Simulation summary

With HSE, we obtain for GaInAs2 (gallium indium arsenide) (Pmc2_1) a calculated smallest direct gap of 0.705 eV. In the lab, Ga0.5In0.5As (alloy, F-43m) shows a band gap of 0.72 eV (polycrystal, 300 K, direct, n = 5e16 to 2.5e18 cm-3, photoconductivity).

With LDA, we obtain for TaPt3Se8 (tantalum platinum selenide) (P-3m1) a density of states within about 0.4 eV of the Fermi level of 0.284 states/eV per atom.

With PBEsol+D3(BJ), we obtain for Al6P5Sb (C2) an electron effective mass of 0.29 electron masses.

Calculations on a Ge atom occupying an Al lattice site (Ge_Al) (site 2 of 4) in Al2SeTe (P3m1) (1 in every 16 substituted) with HSE06+D3(BJ) yield a calculated gap between filled and empty levels of 0.000 eV.